{"formula": "rhombohedral GaSe8Ti3V", "sg": "R3m", "xc": "r2SCAN", "electrons per atom (filled shells, Ga 4s)": 1.1, "band centre from the Fermi level (filled shells, Ga 4s) [eV]": -7.98, "electrons per atom (filled shells, Ga 4p)": 1.7, "electrons per atom (filled shells, Ti 3d)": 2.7, "band centre from the Fermi level (filled shells, Ti 3d) [eV]": -2.81, "electrons per atom (filled shells, V 3d)": 3.8}
{"formula": "rhombohedral As2BeCs2Rb2", "sg": "R-3m", "xc": "r2SCAN+rVV10", "electrons per atom (filled shells, Cs 5p)": 6.0, "band centre from the valence band top (filled shells, Cs 5p) [eV]": -9.44, "electrons per atom (filled shells, Rb 4p)": 6.0, "band centre from the valence band top (filled shells, Rb 4p) [eV]": -12.04, "electrons per atom (filled shells, As 4s)": 1.6, "band centre from the valence band top (filled shells, As 4s) [eV]": -9.15}